| Crystal | Case | Theory | Remark | Result |
|---|---|---|---|---|
| Cl-terminated Ge(100)-(2×1), one Cl per dimer atom | etch step (*Ge)GeCl3 → *GeCl + GeCl2(g) (GeCl2 leaving; once the site has reacted with 2 HCl), 1.28 nm^2 surface supercell | transition-state theory on RPBE//r2SCAN+rVV10 | r2SCAN+rVV10 missed its lab check on barriers; includes the strain of a crowded layer | log10 k for crossing the barrier at 25 °C (k in s⁻¹) 0.1; log10 k for crossing the barrier at 250 °C (k in s⁻¹) 5.8; log10 k for crossing the barrier at 600 °C (k in s⁻¹) 8.8 |
| otherwise Br-covered Si(001)-2×1 | reaction SiH4(g) → SiH3* + H* (dissociative adsorption) at the two atoms of one dimer (bare Si and bare Si), 2.36 nm² cell | transition-state theory on r2SCAN+rVV10 | this method missed its lab check on barriers | log10 k_ads→TS (k in s⁻¹) at 800 °C 11.4; log10 k_ads→TS (k in s⁻¹) at 1000 °C 11.5 |